First-principles data

| Compound | Space group | Case | Functional | Remark | Result |
|---|---|---|---|---|---|
| AgC2N3 | Pnma | - | LAK | doubtful: it includes the strain energy of another functional's geometry | enthalpy of formation 0.26 eV atom⁻¹ |
| tetragonal RbKP6 | P4/mcc | - | PET-MAD-S 1.6 (machine-learned potential) | - | transverse elastic wave velocity in the polycrystal 1.769 km/s; Debye characteristic temperature from elastic data 182.2 K |
| hexagonal IrCo5 | P-62m | - | GGA-PBEsol | - | elastic stiffness coefficient c13 134.7 GPa; elastic stiffness coefficient c33 450.6 GPa; elastic stiffness coefficient c44 117.1 GPa; largest local spin magnetic moment μ_spin 1.698 μB; Poisson's ratio (Voigt–Reuss–Hill average) 0.275; longitudinal sound velocity v_l (polycrystalline) 5.848 km/s |
| monoclinic CaCoRuGe2 | C2 | - | GGA-PBEsol | - | average volume per atom 16.8 Å³/atom |
| tetragonal Ni2CoCuIn8 | P422 | - | optPBE-vdW | - | N(E) within ~0.4 eV of E_F 0.616 states/eV per atom |
| monoclinic C8H8I4 | P21/c | ε = +3% along [010], all other strain components zero | r²SCAN | - | theoretical electronic band gap 2.67 eV |
| SnGe2SiO8 | Cmmm | - | MACE-MPA-0 (machine-learned potential) | - | arithmetic mean of the Voigt and Reuss shear moduli 129.3 GPa; E_VRH 322.2 GPa; Poisson's ratio (Voigt–Reuss–Hill average) 0.246; longitudinal sound velocity v_l (polycrystalline) 8.106 km/s; transverse elastic wave velocity in the polycrystal 4.703 km/s; Debye characteristic temperature from elastic data 722.5 K |
| monoclinic Ag2Al2SeS3 | C2/m | with the lattice vectors of In2Al2SeS3 | vdW-DF3-opt2 | - | theoretical E_g (direct) 1.877 eV |